Compound  Space group  Case  Method  Remark  Result
amorphous gallium zinc oxide with an atomic Ga:Zn ratio of 1:2  -  Ga atom (bonded to 4 O; 3.00 Å from the defect) at an O vacancy with one H 3.8 Å away (charge -1; as H on metal; the missing O was bonded to 2 Ga and 1 Zn; the metals nearest to the vacant site are Zn at 1.7 Å, Ga at 1.8 Å, Zn at 2.1 Å, Zn at 2.4 Å and Zn at 2.8 Å)  r2SCAN  such values missed their lab check; a learned potential made the glass; metals trap two of the electrons, and in HSE06 such forms are almost never as stable as charge +1  ⁷¹Ga quadrupolar coupling constant C_Q 28.1 MHz; electric-field-gradient (EFG) asymmetry η 0.81
the reaction Al(N(CH3)2)F2* → AlF2* + N(CH3)2* on Al-terminated Ni2Al3(10-11)  -  -  rev-vdW-DF2  this method puts whole depositions too far uphill  ΔE_r (each adsorbed species calculated separately) 0.40 eV
GaP (F-43m) with Si on 6.25% of the Ga sites (1.5×10²¹ cm⁻³)  -  periodic array of neutral dopants, at the undoped r2SCAN lattice, no spin-orbit coupling  TASK on r2SCAN geometries  the same calculation in HSE06 missed its lab check; the sampled k-points may miss some valleys  optical effective mass of the undoped host with the same number of electrons added in a jellium background 0.395 m0; unscreened plasma frequency of the undoped host with the same number of electrons in a jellium background 2.32 eV
amorphous 4:1:1 indium-gallium-zinc oxide  -  O atom (bonded to 4 In; 3.96 Å from the defect) at interstitial H (charge -1; as a hydroxyl; nearest metals In at 2.6 Å, In at 2.7 Å, In at 2.7 Å, In at 2.7 Å and In at 2.7 Å)  LAK on r2SCAN geometries  such values missed their lab check; a learned potential made the glass; the structure isn't a minimum in HSE06; it may ionize in a larger cell; metals trap two of the electrons, and in HSE06 such forms are almost never as stable as charge +1; the sign means little, as η is near 1  C_Q(¹⁷O) 2.63 MHz
amorphous In-Ga-Zn oxide (In:Ga:Zn = 5:1:3)  -  Zn atom (neighbours O at 1.95, 1.95 and 2.03 Å; H at 1.63 Å; nearest metal Zn at 2.70 Å; 1.63 Å from the defect) at an O vacancy holding one H (charge +1; as H on metal; the missing O was bonded to 2 In and 2 Zn; nearest metals Zn at 1.9 Å, Zn at 2.0 Å, In at 2.2 Å, In at 2.4 Å and Ga at 3.3 Å)  HSE06 ΔSCF on r2SCAN geometries  not checked against measurements; a learned potential made the glass; without the cell's charged background, about 0.2 eV higher per unit of positive charge  ΔE_B(Zn 2p) with respect to the pristine-film Zn average 0.57 eV
WC  No. 187  N interstitial defect, most stable, N replaces an C atom and kicks it out, 1 C around N, host C displaced off lattice sites  r2SCAN  -  Bader charge on N -1.51 e; V_Bader(N) 7.6 Å³
amorphous 1:3:6 indium-gallium-zinc oxide  -  Zn atom (bonded to 5 O at 1.92 to 2.33 Å), quenched sample no. 6, free of defects  r2SCAN with semicore states  such values missed their lab check; a learned potential made the glass  ⁶⁷Zn quadrupole coupling C_Q (eQV_zz/h) -18.5 MHz
anatase (TiO2)  -  Bi substitutional on Ti, charge 0, spin 1/2, about D2d symmetry, nucleus: Ti with 6 O at 1.88 to 1.99 Å, 6.19 Å from the atom with the most spin, mean of 4 alike  HSE06  this charge is never the stable one  ⁴⁷Ti hyperfine matrix eigenvalue with the smallest absolute value -1.58 MHz; ⁴⁷Ti hyperfine matrix eigenvalue with the second-largest absolute value -1.70 MHz; principal titanium-47 hyperfine parameter of greatest magnitude -2.18 MHz; core spin-polarisation contribution to the ⁴⁷Ti Fermi contact term 0.09 MHz